Computed values

Formula  Space group  Case  Method  Result
Y2ScInN4  P4mm  -2% biaxial strain in the (001) plane  DFT (PBEsol)  strain energy Es 11.01 meV per atom; average in-plane normal stress (+ tensile, − compressive) -6.548 GPa
titanium monosulfide (TiS)  P63/mmc, hexagonal  -2.4% biaxial strain in the (10-10) plane  MACE-MPA-0 (machine-learned potential)  strain energy Es 18.54 meV per atom; average in-plane normal stress (+ tensile, − compressive) -8.326 GPa
Be4CdTe5  I-4m2, tetragonal  +1.6% uniaxial strain along [001], other dimensions held  r2SCAN meta-GGA  strain energy Es 1.823 meV per atom; σ (uniaxial, tension positive) 1.452 GPa
delafossite PdCoO2  R-3m, rhombohedral  +1.2% biaxial strain in the (0001) plane  PET-MAD-S 1.6 (machine-learned potential)  strain energy Es 4.000 meV per atom; average in-plane normal stress (+ tensile, − compressive) 5.147 GPa
ordered Mg0.75Zn0.25O  C2/m, monoclinic  +1.5% biaxial strain in the (100) plane, other dimensions held  DFT (PBEsol)  strain energy Es 4.994 meV per atom; average in-plane normal stress (+ tensile, − compressive) 5.876 GPa
Ba3MgO  Pm-3m, cubic  +2% biaxial strain in the (001) plane  SevenNet-0 (machine-learned potential)  strain energy Es 3.566 meV per atom; average in-plane normal stress (+ tensile, − compressive) 0.772 GPa
orthorhombic lanthanum scandate  -  +2.4% uniaxial strain along [010]  r2SCAN meta-GGA  strain energy Es 4.633 meV per atom; σ (uniaxial, tension positive) 4.513 GPa
BN  Fmm2  -1% biaxial strain in the (010) plane  rev-vdW-DF2  strain energy Es 6.355 meV per atom; average in-plane normal stress (+ tensile, − compressive) -11.33 GPa
YPtSb  F-43m  -1.5% uniaxial strain along [111]  r2SCAN meta-GGA  strain energy Es 2.369 meV per atom; σ (uniaxial, tension positive) -2.140 GPa
Ti4Ni4In2BiSb  I-4  -1.5% biaxial strain in the (001) plane  r2SCAN meta-GGA  strain energy Es 6.423 meV per atom; average in-plane normal stress (+ tensile, − compressive) -4.011 GPa
Pb4CdSTe4  R3m  +2.4% shear strain between [11-20] and [1-100]  PET-OMat-S (machine-learned potential)  strain energy Es 0.407 meV per atom; shear stress 0.159 GPa
hcp Ru  P63/mmc  +1% uniaxial strain along [1-100]  GFN1-xTB (tight binding)  strain energy Es 1.808 meV per atom; σ (uniaxial, tension positive) 3.479 GPa
Al3PAs2  I-4m2, tetragonal  -2% biaxial strain in the (001) plane  PET-MAD-S 1.6 (machine-learned potential)  strain energy Es 6.399 meV per atom; average in-plane normal stress (+ tensile, − compressive) -2.379 GPa
ordered K2Si0.5Ge0.5P2  I222, orthorhombic  +2% uniaxial strain along [001]  r2SCAN meta-GGA  strain energy Es 1.392 meV per atom; σ (uniaxial, tension positive) 0.785 GPa
Fr5CuO2Te  P4/mmm, tetragonal  -3% biaxial strain in the (110) plane, other dimensions held  r2SCAN+D3(BJ)-ATM  strain energy Es 11.45 meV per atom; average in-plane normal stress (+ tensile, − compressive) -1.675 GPa
3R graphite (carbon)  -  -1% uniaxial strain along [11-20]  rVV10  strain energy Es 2.859 meV per atom; σ (uniaxial, tension positive) -10.35 GPa
MgCaO2  R-3m  -2.4% biaxial strain in the (0001) plane, other dimensions held  DFT-LDA  strain energy Es 14.32 meV per atom; average in-plane normal stress (+ tensile, − compressive) -9.028 GPa
Al2SiS  I-42d, tetragonal  +2% uniaxial strain along [100]  r2SCAN meta-GGA  strain energy Es 1.764 meV per atom; σ (uniaxial, tension positive) 1.359 GPa
Sb2S2Te  R-3m, rhombohedral  +1.5% biaxial strain in the (0001) plane, other dimensions held  r2SCAN+D3(BJ)  strain energy Es 4.175 meV per atom; average in-plane normal stress (+ tensile, − compressive) 1.666 GPa
ordered In0.75Ga0.25As0.75Sb0.25  Pm, monoclinic  +0.75% uniaxial strain along [001]  DFT (PBEsol)  strain energy Es 0.365 meV per atom; σ (uniaxial, tension positive) 0.552 GPa
Al3N2P  Imm2  -1.6% biaxial strain in the (001) plane  DFT (PBEsol)  strain energy Es 4.060 meV per atom; average in-plane normal stress (+ tensile, − compressive) -3.194 GPa
zincblende aluminum phosphide  -  -1.5% biaxial strain in the (111) plane  PET-OMAD-S (machine-learned potential)  strain energy Es 5.179 meV per atom; average in-plane normal stress (+ tensile, − compressive) -2.745 GPa
TiIrZnAl  F-43m, cubic  -3% uniaxial strain along [111]  PET-OMat-S (machine-learned potential)  strain energy Es 12.00 meV per atom; σ (uniaxial, tension positive) -9.137 GPa
alpha-cristobalite germania  P41212, tetragonal  -1.5% biaxial strain in the (100) plane  DFT (PBEsol)  strain energy Es 1.039 meV per atom; average in-plane normal stress (+ tensile, − compressive) -0.761 GPa
Ba3Sc4O9  R-3  +1.5% biaxial strain in the (11-20) plane  rigid-ion Morse (force field)  strain energy Es 5.178 meV per atom; average in-plane normal stress (+ tensile, − compressive) 3.710 GPa
Zr2TiAu  P4/mmm, tetragonal  +1.6% biaxial strain in the (100) plane  PET-OMat-S (machine-learned potential)  strain energy Es 5.830 meV per atom; average in-plane normal stress (+ tensile, − compressive) 2.874 GPa
anatase titanium dioxide  -  -1.6% biaxial strain in the (001) plane  PET-OMat-S (machine-learned potential)  strain energy Es 5.134 meV per atom; average in-plane normal stress (+ tensile, − compressive) -4.234 GPa
ScIn2N3  P-3m1, trigonal  -2.25% biaxial strain in the (0001) plane, other dimensions held  SevenNet-0 (machine-learned potential)  strain energy Es 16.49 meV per atom; average in-plane normal stress (+ tensile, − compressive) -9.771 GPa
α-Ga2O3  R-3c  -1.2% biaxial strain in the (10-10) plane  SevenNet-0 (machine-learned potential)  strain energy Es 2.905 meV per atom; average in-plane normal stress (+ tensile, − compressive) -3.897 GPa
CGe2Si5  I-42m, tetragonal  +2.25% shear strain between [110] and [001]  PET-OMat-S+D3(BJ) (machine-learned potential)  strain energy Es 2.347 meV per atom; shear stress 1.883 GPa
ordered NaSn0.5Ge0.5Cl3  R3, rhombohedral  -1% uniaxial strain along [1-100]  DFT (PBEsol)  strain energy Es 0.092 meV per atom; σ (uniaxial, tension positive) -0.109 GPa
BeS  P-3m1  -3% biaxial strain in the (0001) plane, other dimensions held  SevenNet-0+D3(BJ) (machine-learned potential)  strain energy Es 18.75 meV per atom; average in-plane normal stress (+ tensile, − compressive) -6.497 GPa